Calculated properties

TiSiC2 (space group P63mc) was studied in LDA, where its calculated E_gap equals 1.12 eV.
Within rev-vdW-DF2, a 2D form of WMoTe4 is found to have a calculated E_gap of 1.03 eV.
Within r²SCAN, a 2D form of CdSeMoO6 (biaxial in-plane strain ε = +1.5%) is found to have a calculated E_gap of 3.72 eV.
rock-salt magnesium monosulfide (space group Fm-3m) was studied in GW (G₀W₀@PBE), where its calculated E_gap equals 4.20 eV.